We ran r2SCAN-D4//ωB97X-D3(BJ) on the product complex of the gas-phase ligand exchange Rh(acac)(cod) + Al(CH3)3 → Rh(CH3)(cod) + Al(acac)(CH3)2 (singlet; acac: acetylacetonate, cod: 1,5-cyclooctadiene) (remark: not checked against measurements) and found that its enthalpy at 298 K relative to the separated reactants is -160.4 kJ/mol.
When a defect pair of the O interstitial and a monovacancy in diamond cubic Si (q = +1, S = 1/2, approximately C_2v symmetry) is calculated with PBEsol on HSE06 geometries (remark: another electronic state than HSE06's), the net spin on all the O atoms is 0.02 electrons and the net spin on all the Si atoms is 0.98 electrons.
When MoP [P-6m2] (WC-type structure, in tension along [10-10], other stresses relaxed) is calculated with DFT (PBEsol), the true tensile stress (at 1% tensile strain) is 2.87 GPa, the true tensile stress (at 2.5% tensile strain) is 6.88 GPa, the true tensile stress (at 5% tensile strain) is 13.0 GPa, the true tensile stress (at 7.5% tensile strain) is 18.4 GPa, the true tensile stress (at 10% tensile strain) is 23.0 GPa and the true tensile stress (at 12.5% tensile strain) is 26.9 GPa.
When Li on the Al site in LiAl [Fd-3m, cubic] is calculated with PBEsol + defect scattering theory (remark: not checked against measurements), the residual resistivity in the dilute limit is 34.3 μΩ cm per at.%.
We ran r2SCAN+rVV10 on the reaction Si-O + HBr → Si-Br + H-O of one molecule with one Si-O bond in glassy phosphosilicate network of composition Si$_{32}$P$_4$O$_{74}$ with 0.125 P atoms per Si (one bond chosen as representative, 1.61 Å long, coordination 4 O at the attacked Si and 2 Si at the leaving O, angle at that O 158°) (remark: the glass is a bond-switching model) and found that its zero-point correction to the energy of the molecule beside the bond before it reacts (relative to the free gas and the empty glass) is 0.06 eV, its zero-point correction to the transition-state energy (relative to the free gas and the empty glass) is 0.11 eV and its zero-point correction to the reaction energy (from the free gas and the empty glass) is 0.14 eV.
We ran HSE06 ΔSCF on a Si atom (bonded to 1 O at 1.70 Å and 2 Si at 2.44 to 2.46 Å; 1.3 Å from the defect's centre; 1.7 Å into the Si from the interface) at a Si vacancy (charge 0; 0.6 Å into the Si from the interface) in a stack of Si4O5N2 on Si(001) (remark: atoms' shifts narrowly missed their lab check; one small model of the interface; atoms move off their sites; the frozen core made Si's shifts 12% too large in test molecules) and found that its core-level Si 2p binding-energy shift (relative to the mean line inside the Si without the defect) is 1.53 eV.
We ran r2SCAN meta-GGA on the 24 In atoms in low-density a-InGaZnO$_4$ (ρ = 4.75 g/cm³) (undefected host, quenched structure no. 5) (remark: not checked against measurements; a learned potential made the glass) and found that its standard deviation over atoms of the initial-state In 1s shift is 0.29 eV, its lowest initial-state In 1s binding-energy shift (relative to their mean) is -0.56 eV and its highest initial-state In 1s binding-energy shift (relative to their mean) is 0.57 eV.
When the gas-phase dissociative ionization e⁻ + GeCl3(OSiMe3) → GeCl2(OSiMe3)⁺ + Cl + 2 e⁻ is calculated with B2GP-PLYP-D3(BJ)//ωB97X-D3(BJ) (remark: not checked against measurements), the thermochemical threshold energy at 0 K is 11.59 eV.
We ran HSE06 hybrid DFT on Cu on In's site in free-standing monolayer InSe (remark: such sites, shapes and spins missed their lab check) and found that its net spin moment (charge +2) is 0.0 μB, its distance from the Cu atom to its nearest neighbour, Se (charge +2) is 2.33 Å, its Bader charge of the Cu atom (charge +2) is 0.35 e, its net spin moment (charge +1) is 1 μB, its distance from the Cu atom to its nearest neighbour, Se (charge +1) is 2.31 Å and its Bader charge of the Cu atom (charge +1) is 0.51 e.
We ran ωB97M-V//ωB97X-D3(BJ) on gaseous TaCl2I (name: dichloroiodotantalum) (remark: not checked against measurements; probably a little low, as the bonds to iodine come out too short) and found that its anion vertical detachment energy is 1.88 eV.
When the gas-phase dissociative ionization e⁻ + ZrCl3(NEtMe) → ZrCl2(NEtMe)⁺ (rearranged) + Cl + 2 e⁻ is calculated with B2GP-PLYP-D3(BJ)//ωB97X-D3(BJ) (remark: not checked against measurements), the thermochemical threshold energy at 0 K is 11.60 eV.
When the reaction O-H* + MoCl5 → O-MoCl4* + HCl at a full inhibitor layer of hexafluoroacetylacetone (enol) (bound by Hhfac + OH* → C5HO2F6* + H2O; 2.7 per nm²), less one molecule per cell, on amorphous Al$_2$O$_3$ with 7.2 OH/nm² (A = 1.11 nm² per cell) is calculated with r2SCAN+rVV10 (remark: one patch of a glass that a learned potential made; the slab has a lower form), the Bader charge of the reacting Mo atom at the transition state is 2.25 e and the Bader charge of the reacting Cl atom at the transition state is -0.52 e.
We ran r2SCAN+rVV10 on trifluoroacetylacetone (enol) adsorbed on α-quartz SiO2(0001) with 9.7 geminal silanols per nm² (coverage 0.70 × 10¹⁴ cm⁻², molecular state) and found that its shortest hydrogen bond (O-H···O, from the surface's H to the acceptor) is 1.67 Å.
When a freestanding 0.66-nm-thick (111)-oriented thin film of Rh [Fm-3m, cubic] (thickness: 3 atomic layers, top-side adsorbate: ordered Cl at 8 atoms/nm², temperature: 300 K, transport direction: [10-1]) is calculated with PBEsol on rescaled r2SCAN geometries (remark: not checked against measurements; the adsorbed atoms are so close that they probably repel and overlap), the ballistic conductance per width (Fermi level shifted by -0.2 eV) is 14.4 G₀/nm, the ballistic conductance per width (Fermi level shifted by -0.1 eV) is 14.5 G₀/nm, the ballistic conductance per width (Fermi level shifted by +0.1 eV) is 13.1 G₀/nm and the ballistic conductance per width (Fermi level shifted by +0.2 eV) is 13.4 G₀/nm.
We ran r2SCAN meta-GGA on W migration by the vacancy mechanism in Au [Fm-3m] (path: the lowest for long-range travel, on Au's site, paired with a vacancy of Au) and found that its migration barrier is 1.47 eV.
We ran r2SCAN+rVV10 on HfCp(NMe2)3 adsorbed on Ge(100)-(2×1), with one Cl on each dimer atom (coverage 0.78 × 10¹⁴ cm⁻², molecular state) (remark: not checked against measurements; the gap nearly closes, so it's sensitive to the cell and method; at best metastable, as a reacted form is lower in r2SCAN+rVV10) and found that its adsorption energy (negative if bound) is -0.64 eV.